According to r2SCAN meta-GGA, WRh3 [P63/mmc] has a net magnetization of 0.00 μ_B/atom. At the HSE06 hybrid DFT level, Zn2AlO2N [Cmc21] shows a net magnetization of 0.00 μ_B/atom. At the r²SCAN+rVV10 level, TiAs [P63/mmc] shows a net magnetization of 0.00 μ_B/atom. At the r2SCAN meta-GGA level, Y5Al3 [#193] (remark: the magnetic order is undecided) shows a net magnetization of 0.13 μ_B/atom. According to r²SCAN+rVV10, BaRhPb [#62] has a net magnetization of 0.00 μ_B/atom. At the r2SCAN meta-GGA level, Sc3SbSe2 [P-3m1] shows a net magnetization of 0.00 μ_B/atom. At the r2SCAN meta-GGA level, LiHfS2 [#160] shows a net magnetization of 0.00 μ_B/atom. At the r2SCAN meta-GGA level, Ag7Au2 [#162] shows a net magnetization of 0.00 μ_B/atom. According to r²SCAN+rVV10, Ga2Se5 [#87] has a net magnetization of 0.00 μ_B/atom. According to r2SCAN meta-GGA, CuCd3InS5 [#1] has a net magnetization of 0.00 μ_B/atom. At the r²SCAN+rVV10 level, GaZr4Se8 [#216] shows a net magnetization of 0.00 μ_B/atom. At the r²SCANh level, alpha-strontium metasilicate shows a net magnetization of 0.00 μ_B/atom. At the DFT (PBEsol) level, La4SbTe2 [#122] shows a net magnetization of 0.00 μ_B/atom. At the r²SCAN+U level, scheelite-type ErCrO4 (remark: 4f moments left out; the magnetic order is undecided) shows a net magnetization of 0.00 μ_B/atom. At the r2SCAN meta-GGA level, SrCa2Ir [#62] shows a net magnetization of 0.00 μ_B/atom. According to r2SCAN meta-GGA, ordered KTe0.5S1.5 [#14] has a net magnetization of 0.00 μ_B/atom.